Task: estimate the DFT (r2SCAN) result for CaFe2SiO6 (space group No. 5).
Answer: theoretical band gap Eg 1.65 eV

Task: estimate the HSE06 with spin-orbit coupling result for Pb2ZrSnO6 (space group No. 160).
Answer: theoretical band gap Eg 3.90 eV